Crystal, System, Functional, Calculated largest gap near EF [eV], Calculated highest occupied to lowest unoccupied eigenvalue gap [eV]
Ga3SeS2, "Pb-for-Ga substitution (Pb_Ga) (site 4 of 6) in a sheet, 1 in 18", DFT-HSE06, 1.676, 0.000